Computed values

## In₄AlAsSb₄ (space group Imm2)
r2SCAN results
V/N: 33 Å³ per atom